{"formula": "(100) Sc3SeS2 surface", "sg": "Immm", "case": "d_slab = 7.4 Å", "xc": "HSE12s", "electron work function [eV]": 3.1}
{"formula": "(110) HfNH surface", "sg": "F-43m", "case": "d_slab = 8.7 Å", "xc": "HSE06", "computed minimum direct energy gap [eV]": 2.565}
{"formula": "(010) MoCoNi2Si5 surface", "sg": "Imm2", "case": "d_slab = 3.8 Å", "xc": "GGA-PBEsol", "density of states N(E) averaged over approximately EF ± 0.2 eV [states/eV per atom]": 0.766}
{"formula": "beryllium monoxide", "sg": "Pm-3n", "case": "neutral oxygen vacancy (V_O), supercell size: 48 atoms, chemical potential limit: O-rich", "xc": "PBEsol+D3(BJ)", "remark": "doubtful: it includes the strain energy of another functional's geometry", "E_form [eV]": 7.2}
{"formula": "HfPd6Zn5", "sg": "Cmmm", "case": "neutral hafnium on the zinc site (Hf_Zn) (site 1 of 3), 36-atom supercell", "xc": "HSE06", "density of states N(E) averaged over approximately EF ± 0.4 eV [states/eV per atom]": 0.318}
{"formula": "In4NAs3", "sg": "P-4m2", "case": "P substituting for N, 1 in 4", "xc": "r²SCAN+D3(BJ)-ATM", "computed E_LUMO − E_HOMO [eV]": 0.000}
{"formula": "zinc-blende SiGe", "sg": "F-43m", "case": "Nb substituting for Si, 1 in 27", "xc": "r²SCAN", "M_tot per cell [Bohr magnetons]": 1, "largest local magnetic moment (spin contribution) [Bohr magnetons]": 0.686}
{"formula": "VMo3", "sg": "Fm-3m", "xc": "r²SCAN", "ΔHf [eV/atom]": -0.1}
{"formula": "MgBeSe2", "sg": "I-42d", "case": "(110) surface, 4.0 Å film", "xc": "HSE06", "valence band maximum below the vacuum level [eV]": 6.9}
{"formula": "Cs3K2AgSb2", "sg": "R-3m", "xc": "r²SCAN+SOC", "directionally averaged hole effective mass (harmonic mean) [mₑ]": 1.102}
{"formula": "(001) RbSb surface", "sg": "P212121", "case": "d_slab = 12.7 Å", "xc": "r²SCAN+rVV10", "computed bandgap energy [eV]": 1.1, "experiment": "bulk RbSb (P212121): band gap = 0.88 eV"}
{"formula": "(101) americium(III) oxychloride surface", "sg": "P4/nmm", "case": "d_slab = 13.6 Å", "xc": "HSEsol", "total magnetic moment per atom [μB per atom]": 2.0}